First-principles data

When F2 Nb1 S1 (space group P4/mmm) (-4.5% (001) biaxial strain) is calculated with PW91, the D(E) averaged from about 0.2 eV below to about 0.2 eV above E_F is 0.383 states/eV per atom and the average band velocity magnitude at E_F is 5.756 10⁵ m/s.